When the (100) surface of Ag3PSe4 [Pmn2_1] (t_film = 7.8 Å) is calculated with DFT (LDA), the computed E_g is 1.23 eV.
We ran DFT (PBEsol) on ordered Hg0.2Zn0.8S0.6Se0.4 [Imm2] and found that its computed E_g is 0.93 eV.
We ran DFT (r2SCAN) on IrLiF6 [R-3] and found that its computed E_g is 0.00 eV.
When Bi2AgS3F [P2_1/m] is calculated with HSEsol+SOC, the computed E_g is 1.15 eV.
We ran r²SCAN+D3(BJ)-ATM on the (110) surface of In3Pd2Ca2 [C2/m] (t_film = 8.0 Å) and found that its computed E_g is 0.00 eV.
We ran SCAN on calcite-type ScBO3 and found that its computed E_g is 4.85 eV.
We ran evGW@r²SCAN on Ga2SiO5 [Cmcm] and found that its computed E_g is 6.41 eV.
We ran vdW-DF on ordered In0.5Ga0.5Se0.75Te0.25 [Pm] and found that its computed E_g is 0.17 eV.